DFT-r2SCAN predicts that interstitial F next to interstitial H in InGaZnO4 (P2/m) (Ga and Zn ordered in rows, charge 0, C1 symmetry, atom: the defect's H, with 1 O as neighbours) has a H···F distance to the nearest acceptor that the O–H bond points toward of 1.98 Å, an O···F distance to the nearest acceptor that the O–H bond points toward of 2.24 Å and an O–H···F bond angle for the closest acceptor that O–H points towards of 92 deg.